Calculations on the gas-phase reaction Mg(NHMe)2 → MgH(NHMe) + HN=CH2 with transition-state theory on ωB97M(2)//PBE0-D3(BJ) (remark: not checked against measurements; the saddle lies below the separated products) yield a log10[k∞(200 °C)/s⁻¹] of -2.5, a log10[k∞(300 °C)/s⁻¹] of 0.2 and a log10[k∞(400 °C)/s⁻¹] of 2.2.
With transition-state theory on r²SCAN-D4//PBE0-D3(BJ), we obtain for the gas-phase reaction SeH(NEtMe) → Se + HNEtMe (remark: not checked against measurements; the saddle lies below the separated products; the products need a change of spin) a log10[k∞(200 °C)/s⁻¹] of -1.2, a log10[k∞(300 °C)/s⁻¹] of 1.3 and a log10[k∞(400 °C)/s⁻¹] of 3.1.
With transition-state theory on PBE0-D3(BJ), we obtain for the gas-phase reaction PH2(OiPr) → PH2(OH) + propene (remark: not checked against measurements) a log10[k∞(200 °C)/s⁻¹] of -12.1, a log10[k∞(300 °C)/s⁻¹] of -7.5 and a log10[k∞(400 °C)/s⁻¹] of -4.3.
Calculations on the gas-phase reaction Sn(OiPr)4 → SnH(OiPr)3 + Me2CO with transition-state theory on ωB97M-V//PBE0-D3(BJ) (remark: not checked against measurements) yield a log10[k∞(200 °C)/s⁻¹] of -6.2, a log10[k∞(300 °C)/s⁻¹] of -2.5 and a log10[k∞(400 °C)/s⁻¹] of 0.0.